Computed values

Compound; Symmetry; System; Functional; Remark; ΔHf [eV atom⁻¹]; experiment
VNbC2; Pmmn, no. 59; 2 + 2 superlattice; DFT (PBEsol); -; -0.53; -
Ru2LaAsSi; I4mm, no. 107; -; r²SCAN+rVV10; -; -0.95; -
RbHTe; P21/m, no. 11; -; hybrid DFT (HSE06); -; -0.60; -
TaZrSeTe3; P3m1, no. 156; -; DFT (LDA); doubtful: it includes the strain energy of another functional's geometry; -0.71; -
Ta5V5Cu2; Pmmm; 1 + 1 superlattice; hybrid DFT (HSE06); -; 0.17; -
BiGaInAs; Pmm2, no. 25; 3 + 3 superlattice; PET-MAD-S 1.6 (machine-learned potential); -; -0.17; -
Pd4AlHfCd2; P4/mmm, no. 123; 1 + 1 superlattice; hybrid DFT (HSE06); -; -0.72; -
Pb2AgCuNi4; Pmm2, no. 25; 1 + 1 superlattice; MACE-MPA-0 (machine-learned potential); -; 0.18; -
PbSnZr6; P-3m1, no. 164; 2 + 2 superlattice; DFT (PBEsol); -; -0.32; -
GaCu2RuSc4; R-3m, no. 166; -; DFT (PBEsol); -; -0.48; -
Sr3Ca3Zn2; Pmma; 2 + 2 superlattice; DFT (r2SCAN); -; -0.09; -
Ru2P2SeS; P-1, no. 2; 4 + 4 superlattice; hybrid DFT (HSE06); -; -0.70; -
In2Se; R-3m, no. 166; -; hybrid DFT (HSE06); -; -0.32; -
NiFe3; C2/m, no. 12; -; PET-OMat-S (machine-learned potential); -; 0.05; -
NiPd2Ta; I4/mmm, no. 139; -; DFT (PBEsol); -; -0.44; -
Mn4Sc4Si3Ge; Pm, no. 6; -; BEEF-vdW; doubtful: it includes the strain energy of another functional's geometry; -0.56; -
B2 VRu; Pm-3m; -; SCAN+rVV10; doubtful: it includes the strain energy of another functional's geometry; -0.34; -
Pd4Mn4Co2PtFe; P1, no. 1; 2 + 2 superlattice; DFT (r2SCAN); not the ground state; -0.21; -
FeSi2; P4/mmm, no. 123; -; DFT (LDA); -; -0.55; formation enthalpy = -77.8 kJ/mol (tetragonal)
Cu3NiPt2Pd2; P4/mmm, no. 123; 2 + 2 superlattice; DFT (r2SCAN); -; -0.12; -
Co2Ti4ScY; P-1, no. 2; 2 + 2 superlattice; DFT (r2SCAN); -; -0.09; -
Ir2NiSi2; P-3m1, no. 164; -; DFT (r2SCAN); -; -0.59; -
SnCr3; P63/mmc, no. 194; -; AM05; doubtful: it includes the strain energy of another functional's geometry; 0.28; -
Cu3Cr; Pm-3m, no. 221; -; DFT (r2SCAN); "not the ground state; doubtful"; 0.16; -